The reaction O-H* + (O)2GaMe* → (O)3Ga* + CH4 (later ligand exchange; following O-H* + GaMe3 → O-GaMe2* + CH4 and then O-H* + O-GaMe2* → (O)2GaMe* + CH4; the grafted Ga is bonded to two O and one OH of the surface) on hydroxylated α-Al2O3 (0001) with a bridging OH density of 15.3 nm⁻² (1.37 nm² supercell) was studied in HSE06-D3(BJ)//r2SCAN+rVV10, where its calculated band gap of the thin slab before the reaction step (surface states included) equals 5.62 eV, its highest occupied level of the slab relative to the vacuum level before the reaction equals -6.43 eV, its lowest unoccupied eigenvalue of the slab prior to the step (E_vac = 0) equals -0.81 eV, its calculated E_gap (thin slab, incl. surface states, TS) equals 5.61 eV, its calculated thin-slab band gap including surface states after the reaction and removal of any gaseous product equals 5.79 eV and its top of the slab's occupied states referenced to vacuum after the step once any gaseous product has left equals -6.63 eV.

The metal atom (of those within 4 Å) whose 1s level changes most at an O vacancy (charge +2) in amorphous In-Ga-Zn oxide (In:Ga:Zn = 5:1:3) was studied in HSE06 ΔSCF on r2SCAN geometries (remark: not checked against measurements; a learned potential made the glass; most sites include a lasting rearrangement of the glass), where its 1-sigma scatter of the Zn 2p core-electron binding energy shift (ΔCEBE) across 13 sites where the atom concerned is zinc equals 0.57 eV.

The recoil ejection of H2O from the surface of hydroxylated monoclinic HfO2(-111), with 2.3 terminal OH, 2.3 bridging OH and 2.3 H2O per nm² (single 1.59 eV recoil event, entire H2O fragment knocked perpendicularly away from the surface, initially held by 1 O–Hf bond with its O atom 0.25 Å lower than the highest atom, lateral cell area 1.31 nm², 0 K) was studied in r2SCAN molecular dynamics (remark: may be off, as the trajectory didn't conserve energy well), where its displacement of the most displaced slab atom as the departing H2O clears the surface equals 0.57 Å.

The etch step (*O)Si(OH)3 + H2O(g) + NH3(g) → *OH + NH3(g) + Si(OH)4(g) (H2O breaking the last Si-O back bond, with NH3 as the proton's relay; once the site has reacted with 2 H2O) on OH-terminated SiO2(101) (α-cristobalite, single silanols, 4.9 OH nm⁻²) (1.63 nm² surface cell) was studied in HSE06-D3(BJ)//r2SCAN+rVV10 (remark: r2SCAN+rVV10 missed its lab check on barriers), where its ΔE_TS vs. isolated reactants equals -0.05 eV.

Within rev-vdW-DF2, splitting of RhCl(CO)2* into RhCl(CO)* and CO* on the (211) face of rhodium with preadsorbed chlorine at 5.6 × 10¹⁴ cm⁻² (surface cell area 1.07 nm²) (remark: this method missed its lab check on clean surfaces' barriers; the layer rearranges into a higher form than its reference, and a lower one may exist; any barrier to entering the layer is left out) is found to have an E_a,app (from the gas-phase reactant) of -2.76 eV.

the reaction MoO2Br2* → MoO2Br* + Br* on Si-terminated tetragonal MoSi2(112) precovered with 7.3 H per nm² (1.24 nm² cell) was studied in r2SCAN+rVV10//rev-vdW-DF2 (remark: the same calculation in rev-vdW-DF2 missed its lab check on clean surfaces' barriers; the saddle has no imaginary mode on a rigid slab; the surface itself rearranges; the layer rearranges into a higher form than its reference, and a lower one may exist), where its E_a,app (from the gas-phase reactant) equals -2.38 eV and its difference in gas-referenced transition-state energy between the covered and clean surfaces (covered − clean) equals 1.04 eV.

Within LAK on r2SCAN geometries, an O atom (bonded to 3 In at 2.09 to 2.11 Å) in amorphous InGaZnO_x (In/Ga/Zn molar ratio 4/1/1) (melt-quench model no. 5, without defects) (remark: such values missed their lab check; a learned potential made the glass) is found to have a ¹⁷O quadrupole coupling constant (C_Q) of 4.15 MHz.

Within harmonic transition-state theory on RPBE//rev-vdW-DF2, CH3OH* → CH3O* + H* on Ir(111) with 2.5 Me-amd per nm² (1.61 nm² cell, Me-amd: N,N'-dimethylacetamidinate) (remark: any barrier to entering the layer is left out) is found to have a log₁₀ of the reaction probability per gas-surface collision at 300 °C, without blocking by the layer of -10.7.

Within HSE06 hybrid DFT, Fe(Zn) in ZnMgSe2 [P-4m2, #115] (ordered alloy) (remark: less sure for a partly filled d or f shell; the host's gap may be too narrow; this method missed its lab check) is found to have a (+/0) level relative to the valence band maximum of 0.59 eV and a (+/0) level's depth below the conduction band minimum of 2.35 eV.

Within PBEsol on HSE06 geometries, Cu(Ge) in diamond-cubic germanium (at the measured lattice, charge 0, spin 1/2, about Cs symmetry, nucleus: Ge with 4 Ge at 2.45 to 2.47 Å, 6.12 Å from the atom with the most spin, mean of 4 alike) (remark: probably depends on the cell's size; sensitive to the k-mesh) is found to have a Voronoi spin population of the atom of 0.013 electrons.

Within r2SCAN with HSE06 band edges, Bi(In) in AlInP2 [P-4m2, #115] (remark: a further charge may be stable) is found to have a max. stable charge state q of 2 e and a minimum stable charge state of 0.00 e.

Rh(Ga) in zincblende gallium(III) phosphide (global-minimum configuration found for each charge state) was studied in r2SCAN meta-GGA (remark: the spin is unsure; not checked against measurements), where its elastic dipole P at charge -1, Fermi level at the valence band maximum, with P_ij = P δ_ij (positive for expansion of the host) equals -1.4 eV.

the reaction SiH4* → SiH3* + H* on Si-terminated PtSi(011) (axes b < a < c) precovered with 3.8 CH2CHCH2 per nm² (surface cell area 1.58 nm²) was studied in harmonic transition-state theory on RPBE//rev-vdW-DF2 (remark: the barrier may be too low, as DFT didn't follow the whole path), where its lg(k_rev/s⁻¹) at 300 °C, site-normalised, unit coverages equals -3.7 and its log₁₀ of the reaction probability per gas-surface collision at 300 °C, without blocking by the layer equals -14.9.

Within HSE06 hybrid DFT, an O vacancy near the interface of ZrO2/SiO2 on Si(001) (4.7 Å into amorphous ZrO2 from interface 3 (the second SiO2/ZrO2 interface), site bonded to 3 Zr) (remark: one site in one model; one charge is only metastable; the defect moves or rebonds away from this site; a lower structure may be missing; this method missed its lab check; includes rebonding) is found to have an offset ΔQ of the potential energy minima in the configuration coordinate diagram, +2/+1 of 12.9 amu^½ Å.

the gas-phase reaction ZrCl4 + CH3SH → Zr(CH3S)Cl3 + HCl was studied in ωB97M-V//ωB97X-D3(BJ), where its Eckart tunnelling correction κ for the highest-energy TS at 100 °C equals 1, its Eckart tunnelling correction κ for the highest-energy TS at 200 °C equals 1, its Eckart tunnelling correction κ for the highest-energy TS at 300 °C equals 1 and its Eckart tunnelling correction κ for the highest-energy TS at 400 °C equals 1.

Within r2SCAN meta-GGA, Cd migration by the vacancy mechanism in Ti2AlN [P63/mmc] (on Al's site, paired with a vacancy of Al) (remark: this method missed its lab check) is found to have a Q at fixed vacancy concentration of 0.69 eV.